BaIr4Bi12 (Im-3), (100) surface
functional: r²SCAN+rVV10
surface energy per unit area: 0.77 J/m²

Ta4CN3(01-15) surface (No. 160)
functional: r²SCAN
surface energy per unit area: 2.34 J/m²

As15Te2S16Br15(101) surface (No. 1)
functional: r²SCAN+rVV10
remark: may be polar
surface energy per unit area: 0.18 J/m²

Heusler Ni2ZrAl(111) surface, spin polarization neglected
functional: r²SCAN
surface energy per unit area: 2.09 J/m²

RbCuThSeS2 (Cmcm), (130) surface
functional: r²SCAN
surface energy per unit area: 0.44 J/m²

NaNb3N4(01-11) surface (No. 164)
functional: r²SCAN
surface energy per unit area: 1.40 J/m²

Sc2ZrTaReOs3(012) surface (No. 25)
functional: r²SCAN
surface energy per unit area: 2.83 J/m²

Cs6TlPb5Br18(110) surface (No. 2)
functional: r²SCAN+rVV10
surface energy per unit area: 0.24 J/m²

half-Heusler TaFeSb(110) surface (No. 216), spin polarization neglected
functional: r²SCAN
surface energy per unit area: 2.24 J/m²

Zr4W3Re5 (Amm2), (101) surface
functional: r²SCAN
surface energy per unit area: 3.06 J/m²

Zr6CuAu2(11-21) surface (No. 189)
functional: r²SCAN
surface energy per unit area: 1.56 J/m²

Mg12Zn3InSe16(11-20) surface (No. 160)
functional: r²SCAN
surface energy per unit area: 0.47 J/m²

Cu2GaBTe4(110) surface (No. 121)
functional: r²SCAN+rVV10
surface energy per unit area: 0.54 J/m²

La4MgNi(511) surface (No. 216), spin polarization neglected
functional: r²SCAN
surface energy per unit area: 0.87 J/m²

LiCu3ZnSi2S7 (P1), (100) surface
functional: r²SCAN
surface energy per unit area: 0.43 J/m²

BaAuSb (F-43m), (210) surface
functional: r²SCAN
surface energy per unit area: 0.18 J/m²

Ge7Si9(011) surface (No. 1)
functional: r²SCAN
remark: may be polar
surface energy per unit area: 1.42 J/m²

LiZn2Be2AlS6 (Pna21), (310) surface
functional: r²SCAN
surface energy per unit area: 0.47 J/m²

HgScHf2N2 (P63/mmc), (20-23) surface
functional: r²SCAN
surface energy per unit area: 1.80 J/m²

Ni3IrGe4(101) surface (No. 6), spin polarization neglected
functional: r²SCAN+rVV10
surface energy per unit area: 1.89 J/m²

Co3B (tricobalt boride) (No. 140), (213)-oriented surface
functional: r²SCAN
surface energy per unit area: 2.46 J/m²

La2AlRhO6(21-1) surface (No. 14)
functional: r²SCAN
surface energy per unit area: 1.43 J/m²

Y5GaTe5(010) surface (No. 12)
functional: r²SCAN+rVV10
surface energy per unit area: 0.58 J/m²

Zn2AlPN4 (I-4), (101) surface
functional: r²SCAN
remark: may be polar
surface energy per unit area: 2.52 J/m²